Computed values

compound, symmetry, system, theory, remark, defect formation energy [eV]
Ta2RuSi2, #12, "neutral Si monovacancy (V_Si), 30-atom supercell, referenced to the pure elements", HSE06, doubtful: it includes the strain energy of another functional's geometry, 3.68
V5Cr, #65, "neutral vanadium monovacancy (v_V) (site 1 of 3), Cr-rich environment, 24 atoms per supercell", PBEsol, -, 3.34
ZrBr2Cl, #38, "neutral Br monovacancy (V_Br) (site 2 of 3), 32-atom supercell, referenced to the pure elements", optB88-vdW, doubtful: it includes the strain energy of another functional's geometry, 4.13
Cd4HgS3Te2, #8, "neutral Hg antisite on the Cd site (Hg_Cd) (next to 3 S and 1 Te), 30-atom supercell, referenced to the pure elements", HSE06, -, 0.96
In5Ga2AlN8, P3m1, "neutral N vacancy (site 7 of 8), 48-atom cell, from the pure elements", PBEsol, -, 1.38
ordered ZnS0.125Se0.875, #156, "neutral Se monovacancy (V_Se) (site 7 of 7), 48-atom supercell, referenced to the pure elements", PBEsol, -, 3.50
AgAsS, #62, "neutral S monovacancy (V_S), 48-atom supercell, referenced to the pure elements", HSE06, doubtful: it includes the strain energy of another functional's geometry, 1.08
ordered Sn0.25Si0.75, #156, "neutral interstitial Si (Si_i), Si-rich environment, 48 atoms per supercell", r2SCAN, -, 2.72
In2AlPSb2, #156, "neutral In monovacancy (V_In) (site 2 of 4), 48-atom supercell, referenced to the pure elements", vdW-DF3-opt1, doubtful: it includes the strain energy of another functional's geometry, 2.15
Sr2Au3Al4Sb, #115, "neutral H interstitial (H_i), 30-atom supercell, referenced to the pure elements", r2SCAN, doubtful: it includes the strain energy of another functional's geometry, 0.15
CaLaAsSe, R3m, "neutral Ca vacancy, 28-atom cell, from the pure elements", PBEsol, -, 5.48
PtPd3, #139, "neutral Pd monovacancy (V_Pd) (site 1 of 2), Pd-rich environment, 32 atoms per supercell", HSE06, doubtful: it includes the strain energy of another functional's geometry, 1.23
Sr2PtAuN, #123, "neutral Au antisite on the Sr site (Au_Sr), 30-atom supercell, referenced to the pure elements", SCAN+rVV10, doubtful: it includes the strain energy of another functional's geometry, 3.47
HfZrTi4N6, P3m1, "neutral Hf-on-Ti antisite (site 1 of 4), 48-atom cell, from the pure elements", MACE-MPA-0 (machine-learned potential), -, 0.04
Mg6IrPd2, #164, "neutral Pd monovacancy (V_Pd), 36-atom supercell, referenced to the pure elements", PBEsol, -, 1.95
IrPt3Sb8, #148, "neutral Pt monovacancy (V_Pt), 24-atom supercell, referenced to the pure elements", PET-OMAD-S (machine-learned potential), -, 3.21